Computed values

Calculations on Ti2Bi (space group I4/mmm) with HSE06 yield a density of states within about 0.4 eV of the Fermi level of 0.735 states/eV per atom.
With r2SCAN+rVV10, we obtain for a neutral Sc-on-Rh antisite in ScRhCu4 (space group F-43m) (24-atom cell) a density of states within about 0.4 eV of the Fermi level of 0.596 states/eV per atom.
With mBEEF, we obtain for a P_C center in CHfNZr (space group I4̄m2) (1 in 8) a density of states within about 0.4 eV of the Fermi level of 0.246 states/eV per atom.
With r²SCAN, we obtain for As substituting for Si in Sr3Pd7Si2 (space group C2/m) (1 in 6) a density of states within about 0.4 eV of the Fermi level of 0.374 states/eV per atom.
Calculations on a Cr_In center (site 1 of 2) in In₃Te₄ (space group R3̄m) (1 in 12) with rVV10 yield a density of states within about 0.4 eV of the Fermi level of 0.363 states/eV per atom, a spin polarisation near the Fermi level of 1.57 %, a net spin moment of the cell of 3.215 μB and a largest spin moment on one atom of 3.163 μB.
Calculations on Ga₃Nb₅ (space group I4/mcm) with r2SCAN+SOC yield a density of states within about 0.4 eV of the Fermi level of 0.625 states/eV per atom.
Calculations on WB (space group P21/m) with r²SCAN yield a density of states within about 0.4 eV of the Fermi level of 0.361 states/eV per atom.
With r2SCAN+SOC, we obtain for a Cᵢ⁰ center in Ga₈PtY₂ (space group P4/mmm) (44-atom cell) a density of states within about 0.4 eV of the Fermi level of 0.306 states/eV per atom.
With HSEsol+SOC, we obtain for CoGe₂Si₂W (space group P4/mmm) a density of states within about 0.4 eV of the Fermi level of 0.175 states/eV per atom.
Calculations on a P_C center in CMg₂NTi₄ (space group P3̄m1) (1 in 4) with AM05 yield a density of states within about 0.4 eV of the Fermi level of 0.729 states/eV per atom.
Calculations on Co₄Rh₃Ti (space group Pmm2) with MS0 yield a density of states within about 0.4 eV of the Fermi level of 0.888 states/eV per atom, a spin polarisation near the Fermi level of -13.57 % and a largest spin moment on one atom of 1.888 μB.
With HSE06, we obtain for a V_Te⁰ center in LaSeSrTe (space group R3m) (28-atom cell) a density of states within about 0.4 eV of the Fermi level of 0.410 states/eV per atom.
With SCAN, we obtain for a Mo_W center (next to 1 V and 7 W) in V₂W₇ (space group P3̄m1) (1 in 28) a density of states within about 0.4 eV of the Fermi level of 0.421 states/eV per atom.
With HSEsol, we obtain for RhTi₂ (space group I4/mmm) a density of states within about 0.4 eV of the Fermi level of 0.341 states/eV per atom.
Calculations on a Bi_Sn center (site 1 of 4) in S₃SeSn₄Te₄ (space group P3m1) (1 in 12) with rev-vdW-DF2 yield a density of states within about 0.4 eV of the Fermi level of 0.357 states/eV per atom.
With HSE06, we obtain for a neutral W-on-Pd antisite (site 4 of 5) in WMnPd14 (space group P4/mmm) (32-atom cell) a density of states within about 0.4 eV of the Fermi level of 0.541 states/eV per atom, a spin polarisation near the Fermi level of -4.43 %, a net spin moment of the cell of 8.231 μB and a largest spin moment on one atom of 4.389 μB.